Simulation summary

Compound; Symmetry; Case; Method; Volume [Å³/atom]
TaV; P4/mmm; 3 + 3 superlattice; PET-OMAD-S (machine-learned potential); 15.4
ordered ZrHf0.75Ti0.25Ge; I-42m; -; DFT-PBEsol; 18.9